Simulation summary

When a Cl-for-S substitution (next to 2 Nb and 1 W) in a sheet of NbWS₂Te₂ (1 of 12 replaced) is calculated with HSE06 (remark: doubtful: the cells may differ in a second way, such as a distortion that only some of them made, so their differences needn't come from the stated change), the work function φ is 4.99 eV.